Computed values

ωB97M-V/SMD//B3LYP-D4 with no outer waters run on aqueous complex formation ([Cu(H2O)6]^2+ + C7H3NO4^2- = [Cu(C7H3NO4)(H2O)2] + 4 H2O), ligand, in any protonation state: dipicolinate (remark: this method missed its lab check; the method's mean absolute error on like measurements is 8.1 log units) finished: lg K for complex formation at 25 °C = 24.9, standard Gibbs free energy change for the reaction at 25 °C = -142.2 kJ/mol
B2GP-PLYP-D3(BJ)//ωB97X-D3(BJ) run on gaseous CH2SiH3, name: silylmethyl radical finished: adiabatic EA = 0.91 eV